Formula & Case & Theory & Remark & Result \\
\hline
rutile TiO₂ codoped with 2 Y_Ti and 1 Mo_Ti per 16 f.u. & most favorable arrangement found, P1 symmetry, no external stress & r2SCAN+rVV10 & not checked against measurements; the rutile cell is partly reconstructed; the rutile cell can't hold a distortion that may lower it & share of O in the valence band edge 0.98; share of Mo in the conduction band edge 0.43; share of Ti in the conduction band edge 0.38; share of O in the conduction band edge 0.18 \\
perovskite CaTiO₃ with 4 K for Ca and 4 Ta for Ti per 8 formula units & one SQS supercell relaxed to zero stress, P1 symmetry & r2SCAN+rVV10 & not checked against measurements & share of O in the valence band edge 0.98; share of Ti in the conduction band edge 0.56; share of Ta in the conduction band edge 0.37 \\
coherent, periodic (110) multilayer of perovskite-phase BaTiO₃ and BaSnO₃ & 3 and 1 cation planes in turn, stress-free, space group Pmm2 & r2SCAN+rVV10 & not checked against measurements & share of O in the valence band edge 0.99; share of Ti in the conduction band edge 0.93; share of O in the conduction band edge 0.05 \\
In-substituted perovskite CaTiO₃ (1 In_Ti + 1 H_i per 8 f.u.) & most favorable arrangement found, P1 symmetry, no external stress & r2SCAN+rVV10 & not checked against measurements & share of O in the valence band edge 0.88; share of In in the valence band edge 0.07; share of Ti in the conduction band edge 0.94 \\
Ruddlesden–Popper Sr₅Ti₄O₁₃ doped with 2 Al on the Ti site plus 1 O vacancy, per 2 formula units & most favorable arrangement found, C2 symmetry, no external stress & r2SCAN+rVV10 & not checked against measurements & share of O in the valence band edge 0.98; share of Ti in the conduction band edge 0.95 \\
rocksalt-structured MgO/BeO superlattice with (111) interfaces & 1 and 1 cation planes in turn, stress-free, space group R3 & r2SCAN+rVV10 & not checked against measurements; the rock-salt cell is probably only metastable; the structure is a saddle, not a minimum & share of O in the valence band edge 0.97; share of O in the conduction band edge 0.48; share of Be in the conduction band edge 0.32; share of Mg in the conduction band edge 0.20 \\
a (100) superlattice of anatase TiO2 and SnO2 & 2 and 1 cation planes in turn, stress-free, space group Imma & r2SCAN+rVV10 & not checked against measurements & share of O in the valence band edge 0.96; share of Ti in the conduction band edge 0.94; share of O in the conduction band edge 0.05 \\